DFT results

chalcopyrite ZnGeAs2 (I-42d), C on As's site by HSE06 -> acceptor ionization energy (0/-1) 0.01 eV, E_CBM - E(0/-1) 1.02 eV
Ga4SnO7 (Pmn21), Cr on Ga's site, site 4b at 0.24 0.68 0.02 by r2SCAN with HSE06 band edges (remark: further charges may be stable) -> ZPL position for electron capture by a center of charge +1 2.34 eV, lattice reorganization energy λ (e⁻ capture, initial q = +1) 1.44 eV, average phonon energy for electron capture in charge state +1 60 meV, configuration-coordinate crossing-point barrier for electron capture by the +1 charge state 0.14 eV, PL band maximum ħω_max for radiative capture of a CBM electron in charge state +1 0.90 eV, full width at half maximum of the emission band at 300 K for electron capture at charge +1 0.76 eV
Ba3Cu2Ag4 (C2/m), (100) surface, ending in half a plane of Ba over Ag by r2SCAN -> work function φ 2.67 eV
Cu2GaAlO4 (P-3m1), Ho on Cu's site by r2SCAN with HSE06 band edges (remark: further charges may be stable; 4f levels left out) -> E(+2/+1) - E_VBM 2.49 eV, E_CBM - E(+2/+1) 0.40 eV, E(+1/0) - E_VBM 2.55 eV, donor ionization energy (+1/0) 0.34 eV